Pd3Ni3AgAu2In6 (#146)
functional: DFT-LDA
electronic density of states near the Fermi level (within about 0.4 eV): 0.483 states/eV per atom

Ta2Pd3 (I4/mmm)
functional: DFT (PBEsol)
electronic density of states near the Fermi level (within about 0.4 eV): 0.676 states/eV per atom

B2 VRu (Pm-3m), Zn substituting for V, 1 in 16
functional: DFT (PBEsol)
electronic density of states near the Fermi level (within about 0.4 eV): 1.342 states/eV per atom

Ni3Cu3Al2 (#160), neutral missing Al atom (v_Al) (8-fold site), 32-site supercell
functional: AM05
electronic density of states near the Fermi level (within about 0.4 eV): 0.588 states/eV per atom

TaW3S5Se3 (Pm), neutral W vacancy (next to 2 S and 4 Se), 24-atom cell
functional: r²SCAN+D3(BJ)-ATM
remark: doubtful: the average over energy may be far from the value at the Fermi level itself, and can even change the other way
electronic density of states near the Fermi level (within about 0.4 eV): 0.115 states/eV per atom

Y3Co2Al9 (#71)
functional: HSE06 hybrid DFT
electronic density of states near the Fermi level (within about 0.4 eV): 0.271 states/eV per atom

Rh2CoAl4 (#123), neutral missing Al atom (v_Al), 28-site supercell
functional: MS0
electronic density of states near the Fermi level (within about 0.4 eV): 0.326 states/eV per atom

Pd2In3 (P-3m1), Pb substituting for In (6-fold site), 11.1% Pb
functional: DFT (PBEsol)
electronic density of states near the Fermi level (within about 0.4 eV): 0.294 states/eV per atom

ScCoPdAl (#216), neutral missing Co atom (v_Co), 32-site supercell
functional: DFT (PBEsol)
electronic density of states near the Fermi level (within about 0.4 eV): 0.571 states/eV per atom
spin polarization near EF: 1.98 %
total spin magnetic moment of the cell: 4.355 μ_B
largest atomic spin magnetic moment: 0.729 μ_B

CrWTiHf2N5 (#44)
functional: r2SCAN meta-GGA
remark: doubtful
electronic density of states near the Fermi level (within about 0.4 eV): 0.391 states/eV per atom
spin polarization near EF: -14.15 %
largest atomic spin magnetic moment: 2.755 μ_B

CaAuBi (#166), neutral missing Bi atom (v_Bi), 24-site supercell
functional: BLYP
electronic density of states near the Fermi level (within about 0.4 eV): 0.185 states/eV per atom

Ti5Ru2C3 (#166), neutral missing Ru atom (v_Ru), 40-site supercell
functional: r²SCAN+SOC
electronic density of states near the Fermi level (within about 0.4 eV): 0.503 states/eV per atom

MgCu2 (P63/mmc), Ag substituting for Mg, 1 in 12
functional: HSE06 hybrid DFT
electronic density of states near the Fermi level (within about 0.4 eV): 0.289 states/eV per atom

ordered Hf1.5Ti0.5BiP (#156)
functional: r2SCAN meta-GGA
electronic density of states near the Fermi level (within about 0.4 eV): 0.337 states/eV per atom

Ta3W13 (#38)
functional: r²SCAN+SOC
electronic density of states near the Fermi level (within about 0.4 eV): 0.345 states/eV per atom

SrPdCuGe2 (#119)
functional: GAM
electronic density of states near the Fermi level (within about 0.4 eV): 0.457 states/eV per atom